Simulation summary

GFN1-xTB (tight binding) run on PtS2, sheet finished: mean in-plane Young's modulus of the sheet = 50.73 N/m
PET-OMAD-S (machine-learned potential) run on NbSeS, two-dimensional structure finished: mean in-plane Young's modulus of the sheet = 62.11 N/m
PBEsol run on BN, sheet finished: mean in-plane Young's modulus of the sheet = 276.8 N/m
GFN1-xTB (tight binding) run on MoSe2, two-dimensional structure finished: mean in-plane Young's modulus of the sheet = 74.28 N/m
PBEsol run on HfS3, two-dimensional structure finished: mean in-plane Young's modulus of the sheet = 98.34 N/m
LDA run on TlGeTe, two-dimensional structure finished: mean in-plane Young's modulus of the sheet = 61.85 N/m
CHGNet 0.3.0 (machine-learned potential) run on TiSTe, two-dimensional structure finished: mean in-plane Young's modulus of the sheet = 25.24 N/m
PET-MAD-S 1.6 (machine-learned potential) run on TaSe2, two-dimensional structure finished: mean in-plane Young's modulus of the sheet = 68.09 N/m
r²SCAN run on InGaTe2, two-dimensional structure finished: mean in-plane Young's modulus of the sheet = 52.02 N/m
PBE run on WMoTe4, two-dimensional structure finished: mean in-plane Young's modulus of the sheet = 82.91 N/m
PET-OMat-S (machine-learned potential) run on ReSSe, sheet finished: mean in-plane Young's modulus of the sheet = 45.37 N/m
PET-OMat-S (machine-learned potential) run on InI, sheet finished: mean in-plane Young's modulus of the sheet = 11.29 N/m
optB88-vdW run on GeTe, two-dimensional structure finished: mean in-plane Young's modulus of the sheet = 30.44 N/m
PBEsol run on HfSSe, two-dimensional structure finished: mean in-plane Young's modulus of the sheet = 75.29 N/m
PET-OMAD-S+D3(BJ) (machine-learned potential) run on InS, two-dimensional structure finished: mean in-plane Young's modulus of the sheet = 53.34 N/m
PW91 run on PtTe2, two-dimensional structure finished: mean in-plane Young's modulus of the sheet = 60.51 N/m